Formula, Symmetry, Case, Functional, Remark, Result
Y2MoO5, I4/m, -, r²SCAN, -, calculated minimum direct band gap 0.83 eV
CuGaGeP3, P1, -, r²SCAN+rVV10, -, volumetric mass density 4.43 g/cc; energy relative to the most stable decomposition products 61 meV atom⁻¹; energy of cohesion 3.86 eV atom⁻¹; electronic DOS g(EF) 0.09 per eV per atom
CoZnO2, P-4m2, -, r²SCAN+U, -, largest site-resolved magnetic moment 2.46 Bohr magnetons; magnetic polarization J 0.00 T; energy change from FM to the most stable non-FM ordering -42 meV per magnetic atom
RhAs4, Ia-3d, -, r²SCAN+rVV10, -, total magnetic moment per atom 0.00 μB per atom
FeCo10B3, Fm-3m, (100) surface, r²SCAN, -, specific surface energy 2.72 J m-2
MoTaKO6, P4bm, -, HSE06, -, calculated band gap 1.74 eV
Ni2Zn2O5, C2/m, -, r²SCAN+U, -, largest site-resolved magnetic moment 1.68 Bohr magnetons; magnetic polarization J 0.00 T; energy change from FM to the most stable non-FM ordering -31 meV per magnetic atom
MgCoS2, Pna21, -, r²SCAN+rVV10, -, average volume per atom 20.3 Å3/atom
Cu3SiO3, P1, -, r²SCAN, -, largest site-resolved magnetic moment 0.60 Bohr magnetons; magnetic polarization J 0.00 T; abs((N_↑ − N_↓)/(N_↑ + N_↓)) at EF 1 %
Ni3AlSn, R-3m, -, r²SCAN, -, calculated band gap 0.00 eV
Al2NiO4, P4122, -, r²SCAN, -, modulus of rigidity (G) 118 GPa; Young modulus 303 GPa
Ag2TaNbTe5, Cmc21, -, r²SCAN+rVV10, the magnetic order is undecided, total magnetic moment per atom 0.03 μB per atom